Simulation summary

Within PBE0-1/3, Cu₂SiS₃ (No. 36) (-1% (001) biaxial strain) is found to have a lowest q = 0 optical phonon frequency ν_opt (minus sign if imaginary) of 66.81 cm-1. Within DFT (PBEsol), YScIrNi (No. 216) is found to have a lowest q = 0 optical phonon frequency ν_opt (minus sign if imaginary) of 103.2 cm-1, an electron-phonon coupling constant λ of 0.215 and an electronic MFP λ_e (T = 300 K) of 12.52 nm.